Within HSE06, intrinsic part, bands filled at 300 K, Ni3Ti-type ZrPt3 (remark: two meshes differ by 19) is found to have a spin Hall conductivity in HSE06 with the spin along its own flow of 17 ħ/e S/cm.
Within HSE06, intrinsic part, bands filled at 300 K, HfTa11C6 (P31m) (remark: two meshes differ by 20) is found to have a spin Hall conductivity in HSE06 with the spin along its own flow of 39 ħ/e S/cm.